DFT results

gas-phase dissociation SiHMe2Cl⁻ → SiHMeCl + CH3⁻ / ωB97M-V//ωB97X-D3(BJ) (remark: not checked against measurements; the ion is at best metastable) / D(0 K) 3.16 eV
dissociation of ZrO⁻ into Zr⁻ and O in the gas phase / ωB97M-V//ωB97X-D3(BJ) (remark: not checked against measurements; an atom's spin-orbit lowering may be too small) / D(0 K) 8.43 eV
gas-phase dissociation MoEtCl3⁻ → MoCl3⁻ + C2H5 / ωB97M-V//ωB97X-D3(BJ) (remark: not checked against measurements) / D(0 K) 2.01 eV
gas-phase elimination of atomic fluorine from TiHF⁺ yielding TiH⁺ / ωB97M-V//ωB97X-D3(BJ) (remark: not checked against measurements) / D(0 K) 5.21 eV
gas-phase dissociation SiPhCl2⁻ → SiPhCl + Cl⁻ / ωB97M-V//ωB97X-D3(BJ) (remark: not checked against measurements) / D(0 K) 2.01 eV
gas-phase dissociation Mo(NtBu)Cl2⁺ → Mo(NtBu)Cl + Cl⁺ / ωB97M-V//ωB97X-D3(BJ) (remark: not checked against measurements) / D(0 K) 9.25 eV
the gas-phase dissociation TiF4(NH3)⁺ (in loosely held pieces) → TiF3(NH3)⁺ + F / ωB97M-V//ωB97X-D3(BJ) (remark: not checked against measurements) / D(0 K) 2.26 eV
cleavage of free SbHBr⁺ into SbH and Br with the charge retained on the Br fragment / ωB97M-V//ωB97X-D3(BJ) (remark: not checked against measurements) / D(0 K) 5.93 eV